DFT results

GGA-PBEsol run on RuHf4 (P-1) finished: density of states within about 0.4 eV of the Fermi level = 1.004 states/eV per atom
PBE0 run on HgScRbF6 (P312), F-site O (O_F), 16.7% O finished: computed widest gap near the Fermi level = 4.097 eV, computed gap between filled and empty levels = 4.097 eV, net spin moment of the cell = 1 μB, largest spin moment on one atom = 0.779 μB
GGA-PBEsol run on Pd6SiSb2 (P31m), Pb substituting for Sb, 1 in 12 finished: substitution energy = 0.3 eV
r2SCAN+SOC run on Nb2Ta4C5 (C2/m), (110) surface, 9.0 Å film (remark: doubtful: it includes the strain energy of another functional's geometry) finished: surface energy = 3.0 J/m²
HSE06+D3 run on gamma-indium monoselenide (R3m), freestanding sheet, 3 layers finished: mean electron effective mass = 0.16 electron masses
r²SCAN run on In2ZnPdPt2Ti3 (Amm2), neutral C interstitial (C_i), 27-atom cell, from the pure elements finished: formation energy = 1.0 eV
GGA-PBEsol run on LiMnF4 (P21/c), (010) surface, 7.0 Å film finished: ionization potential = 6.8 eV
r²SCAN run on NiPtNb2 (P4/mmm), neutral Pt vacancy (V_Pt), 32-atom cell, from the pure elements finished: formation energy = 3.8 eV